Calculated properties

formula & system & functional & remark & result \\
\hline
SiH$_3$SiH$_2$* → SiH$_3$* + SiH$_2$* on Si-terminated Mo$_5$Si$_3$(110) & - & harmonic transition-state theory on rev-vdW-DF2 & this method missed its lab check on barriers & log10 of the forward rate constant in s⁻¹ (200 °C) 9.3; log10 of the forward rate constant in s⁻¹ (300 °C) 9.9; log10 of the forward rate constant in s⁻¹ (400 °C) 10.3 \\
one-layer CuSbP$_2$Se$_6$ sheet adopting the CuInP$_2$S$_6$ structure & relaxed from a polar start, dipole pointing up & HSE06 on r2SCAN+rVV10 geometries & not checked against measurements; another form is lower than the polar one & out-of-plane 2D polarization (positive upward) 2.28 pC/m; electrostatic potential step (vacuum above minus below) 0.258 V \\
amorphous GaZnO_x (Ga/Zn = 1/1) & Zn atom (bonded to 4 O; 3.78 Å from the defect) at an O vacancy with one H 4.0 Å away (charge -1; as H on metal; the missing O was bonded to 2 Ga and 2 Zn; the metals nearest to the vacant site are Ga at 1.3 Å, Zn at 1.8 Å, Zn at 2.1 Å, Zn at 3.2 Å and Zn at 3.4 Å) & HSE06 on r2SCAN geometries & such values missed their lab check; a learned potential made the glass; metals trap two of the electrons & quadrupole coupling C_Q of ⁶⁷Zn 17.3 MHz \\
BN & N recoil, hexagonal BN structure, atom with 3 B neighbours, 192 atoms at 0 K, lattice from r2SCAN+rVV10, recoil direction [0.76 -1 0.24 -0.22] (24° from a bond), passing 0.6 Å from the B atom 1.3 Å along the path, one run with a 32.6 eV recoil & RPBE on r2SCAN geometries & not checked against measurements & energy stored in the relaxed damage 8.89 eV \\
RuCp2 adsorbed on fluorinated wurtzite ZnO(0001), with 5.6 bridging F per nm² & 0.92 intact molecules per nm² & r2SCAN+rVV10 & the slab has an unscreened polarization field; a bond of the surface opens & deformation energy of the surface 0.39 eV; deformation energy of the adsorbate 0.03 eV; interaction energy of the deformed adsorbate and surface -1.73 eV; nonlocal dispersion term of the adsorption energy -0.54 eV \\
amorphous GaZnO_x (Ga/Zn = 2/1) & Zn atom (bonded to 4 O; 2.80 Å from the defect) at interstitial H (charge +1; as a hydroxyl; nearest metals Zn at 2.3 Å, Ga at 2.4 Å, Zn at 2.8 Å, Ga at 3.0 Å and Ga at 3.1 Å) & LAK on r2SCAN geometries & such values missed their lab check; a learned potential made the glass & quadrupole coupling C_Q of ⁶⁷Zn -9.2 MHz \\
hafnium diffusion along the CSL heterointerface of Rh(111) and Al-terminated α-phase Al$_2$O$_3$(0001) & 3:1 coincidence cell, rotation angle 30°, Al$_2$O$_3$ strained by -2.2% and -2.2% & r2SCAN & this method missed its lab check; an idealized interface; the cell's two interfaces act on each other across the thin layer & migration barrier of the pair of substitutional Hf and a vacancy on Rh sites (along [-101]) 1.87 eV; migration barrier of the pair of substitutional Hf and a vacancy on Rh sites (along [1-21]) 1.87 eV \\
conversion of aqueous [Fe(CH$_2$N$_5$)(H$_2$O)$_5$]⁺ and CH$_2$N$_5$⁻ into dissolved [Fe(CH$_2$N$_5$)$_2$(H$_2$O)$_4$] plus H$_2$O & ligand, in any protonation state: 5-aminotetrazolate & PBE0-D3(BJ)/SMD//B3LYP-D4 with no outer waters & the same calculation in ωB97M-V/SMD missed its lab check; the method's mean absolute error on like measurements is 10.0 log units & log10 of the binding constant at 25 °C 5.3 \\